{"formula": "Li2Ga2SiS6", "sg": "Cc", "xc": "HSE06", "K0 [GPa]": 33}
{"formula": "HfTi2Cr2N5", "sg": "R3m", "case": "R3m order with 30% unlike pairs", "xc": "MACE-MPA-0 (machine-learned potential)", "remark": "not the ground state", "K0 [GPa]": 234}
{"formula": "TaMo2N3", "sg": "R32", "xc": "PET-MAD-S 1.6 (machine-learned potential)", "K0 [GPa]": 236}
{"formula": "Cs2KRbSe6", "sg": "Cm", "xc": "r2SCAN", "K0 [GPa]": 15}
{"formula": "Ti6GaN", "sg": "R-3", "xc": "MACE-MPA-0 (machine-learned potential)", "K0 [GPa]": 122}
{"formula": "Ba2Ti2O5", "sg": "Pmmm", "xc": "MACE-MPA-0 (machine-learned potential)", "K0 [GPa]": 128}
{"formula": "Al4P3As", "sg": "R3m", "xc": "PET-OMat-S+D3(BJ) (machine-learned potential)", "K0 [GPa]": 84}
{"formula": "gupeiite (Fe3Si)", "xc": "rVV10", "K0 [GPa]": 211}
{"formula": "Ba5Bi2OSe", "sg": "P4/mmm", "case": "on the lattice of Ba5Bi2OTe", "xc": "SevenNet-0+D3(BJ) (machine-learned potential)", "K0 [GPa]": 28}
{"formula": "Cu2Al", "sg": "Immm", "xc": "PBEsol", "K0 [GPa]": 144}
{"formula": "MnFe2PtCo2", "sg": "Cmmm", "xc": "PET-OMat-S (machine-learned potential)", "K0 [GPa]": 180}
{"formula": "Sc4Sb2SiP", "sg": "P-3m1", "xc": "MACE-MPA-0 (machine-learned potential)", "K0 [GPa]": 72}
{"formula": "SrMgAl4", "sg": "P6/mmm", "case": "on the lattice of SrMgGa4", "xc": "r2SCAN", "K0 [GPa]": 64}
{"formula": "C12H18Cd2Cl4N6S2", "sg": "P-1", "xc": "r2SCAN+D3(BJ)", "K0 [GPa]": 14}
{"formula": "TiMoS3Se", "sg": "R3m", "xc": "rVV10", "K0 [GPa]": 51}
{"formula": "YOs3B2", "sg": "P6/mmm", "xc": "PBEsol", "K0 [GPa]": 276}
{"formula": "B2AsSb", "sg": "R3m", "xc": "PET-MAD-S 1.6 (machine-learned potential)", "K0 [GPa]": 118}
{"formula": "BaPt2Ge", "sg": "P6_3/mmc", "xc": "SevenNet-l3i5 (machine-learned potential)", "K0 [GPa]": 87}
{"formula": "Y3Co3Sn", "sg": "Cmcm", "xc": "PBEsol", "K0 [GPa]": 96}
{"formula": "BaAgAl3", "sg": "I4mm", "xc": "PET-OMat-S (machine-learned potential)", "K0 [GPa]": 50}
{"formula": "LiAuF2", "sg": "R-3m", "xc": "PBEsol", "K0 [GPa]": 69}
{"formula": "PtRhNiAl3", "sg": "P4mm", "xc": "SevenNet-l3i5 (machine-learned potential)", "K0 [GPa]": 183}
{"formula": "TaMoCo4", "sg": "P-3m1", "xc": "PET-OMat-S (machine-learned potential)", "K0 [GPa]": 210}
{"formula": "CaMg3Ti4N8", "sg": "P1", "xc": "PET-MAD-S 1.6 (machine-learned potential)", "K0 [GPa]": 121}